DFT results

formula & symmetry & case & method & remark & result \\
\hline
GaNi6Sn & P-6m2, #187 & ε_biax = +3.6% in the (0001) plane, all other strains zero & SevenNet-l3i5 (machine-learned potential) & - & E(ε) − E(0) 33.29 meV atom⁻¹; average of the two in-plane principal stresses (tension taken as positive) 10.89 GPa \\
BiMn2O6Sc & R3, #146 & ε_biax = -2.4% in the (0001) plane, all other strains zero & GGA-PBE & doubtful & E(ε) − E(0) 18.30 meV atom⁻¹ \\
CdO6Zn5 & Cm, #8 & +2.4% isotropic strain within the (100) plane & PET-MAD-S 1.6 (machine-learned potential) & - & E(ε) − E(0) 7.387 meV atom⁻¹; average of the two in-plane principal stresses (tension taken as positive) 3.982 GPa \\
Ag3Co & P-6m2, #187 & -2% isotropic strain within the (0001) plane & MACE-MPA-0 (machine-learned potential) & - & E(ε) − E(0) 9.767 meV atom⁻¹; average of the two in-plane principal stresses (tension taken as positive) -5.091 GPa \\
O6Si2Ti & C222, #21 & under uniaxial strain of -2.4% in the [010] direction & rigid-ion Morse (force field) & - & E(ε) − E(0) 2.468 meV atom⁻¹; axial stress under uniaxial loading (tensile positive) -2.058 GPa \\
HgSTeZn & Pmm2, #25 & sheared by +1.5% between the [100] and [001] axes & Stillinger-Weber (force field) & - & E(ε) − E(0) 0.514 meV atom⁻¹; σ_shear 0.414 GPa \\
CdCu2GeTe4 & I-4, #82 & -0.75% isotropic strain within the (110) plane & GGA-PBE & - & E(ε) − E(0) 0.803 meV atom⁻¹; average of the two in-plane principal stresses (tension taken as positive) -0.586 GPa \\
MoW & Cmmm, #65 & -2% isotropic strain within the (010) plane & EAM (force field) & - & E(ε) − E(0) 21.57 meV atom⁻¹; average of the two in-plane principal stresses (tension taken as positive) -11.25 GPa \\
TiNbC2 & P4/mmm & +1.5% biaxial strain in the (001) plane & SevenNet-l3i5 (machine-learned potential) & - & E(ε) − E(0) 10.19 meV atom⁻¹; average of the two in-plane principal stresses (tension taken as positive) 9.689 GPa \\
O8Ti3W & C2/m, #12 & +0.75% isotropic strain within the (010) plane & CHGNet 0.3.0 (machine-learned potential) & - & E(ε) − E(0) 0.628 meV atom⁻¹; average of the two in-plane principal stresses (tension taken as positive) 1.131 GPa \\
CoMnNi6 & P4/mmm, #123 & -1.6% isotropic strain within the (001) plane & MEAM (force field) & - & E(ε) − E(0) 4.291 meV atom⁻¹; average of the two in-plane principal stresses (tension taken as positive) -3.970 GPa \\
CoFe9PdPt & Pm, #6 & +1.6% [001] uniaxial strain, lateral dimensions fixed & EAM (force field) & - & E(ε) − E(0) 2.856 meV atom⁻¹; axial stress under uniaxial loading (tensile positive) 4.727 GPa \\
C2NaO6Y & C2, #5 & under uniaxial strain of -0.8% in the [100] direction & MACE-MPA-0 (machine-learned potential) & - & E(ε) − E(0) 0.201 meV atom⁻¹; axial stress under uniaxial loading (tensile positive) -0.631 GPa \\
Mo5Ti & P4/mmm, #123 & under uniaxial strain of +2% in the [100] direction & EAM (force field) & - & E(ε) − E(0) 5.782 meV atom⁻¹; axial stress under uniaxial loading (tensile positive) 5.761 GPa \\
Ge2P3Si & - & atomically thin sheet, +1.5% equibiaxial in-plane strain & GGA-PBE & - & E(ε) − E(0) 4.228 meV atom⁻¹; average in-plane stress (tensile positive) 1.408 N/m \\
AlAs2Br2Nb & - & atomically thin sheet, +1.6% equibiaxial in-plane strain & GGA-PBEsol & - & E(ε) − E(0) 2.226 meV atom⁻¹; average in-plane stress (tensile positive) 0.672 N/m \\
AlCdGaS4 & P2, #3 & under uniaxial strain of +1% in the [100] direction & GGA-PBE & - & E(ε) − E(0) 0.199 meV atom⁻¹; axial stress under uniaxial loading (tensile positive) 0.357 GPa \\
Ge5N8Si & I-4, #82 & -0.75% isotropic strain within the (001) plane & GGA-PBEsol & - & E(ε) − E(0) 1.164 meV atom⁻¹; average of the two in-plane principal stresses (tension taken as positive) -1.866 GPa \\
stishovite (O2Si) & - & under uniaxial strain of +1.5% in the [100] direction & non-SCC DFTB (tight binding) & - & E(ε) − E(0) 1.731 meV atom⁻¹; axial stress under uniaxial loading (tensile positive) 5.094 GPa \\
Pb2SSe & R-3m, #166 & sheared by +3% between the [1-100] and [0001] axes & MACE-MPA-0 (machine-learned potential) & - & E(ε) − E(0) 2.742 meV atom⁻¹; σ_shear 1.027 GPa \\
MoSTe & R3m & +3.6% biaxial strain in the (0001) plane, other dimensions held & PET-OMat-S+D3(BJ) (machine-learned potential) & - & E(ε) − E(0) 36.30 meV atom⁻¹; average of the two in-plane principal stresses (tension taken as positive) 7.474 GPa \\
Ag2Al5Ni & Pmm2, #25 & +1.2% isotropic strain within the (001) plane & MACE-MPA-0 (machine-learned potential) & - & E(ε) − E(0) 1.432 meV atom⁻¹; average of the two in-plane principal stresses (tension taken as positive) 1.236 GPa \\
As3In5P2 & Imm2, #44 & +1% isotropic strain within the (010) plane & GGA-PBE & - & E(ε) − E(0) 1.822 meV atom⁻¹; average of the two in-plane principal stresses (tension taken as positive) 1.015 GPa \\
C2CuFe7 & P4/mmm, #123 & -1.5% isotropic strain within the (001) plane & GGA-PBEsol & doubtful: it includes the strain energy of another functional's geometry & E(ε) − E(0) 21.68 meV atom⁻¹ \\